First-principles data

Q: What does DD-PBE0 on r2SCAN+rVV10 cells give for a-ZrSiO<sub>4</sub> (remark: a learned potential made the glass)?
A: The calculated E<sub>g</sub> (tail states included) is 6.78 eV.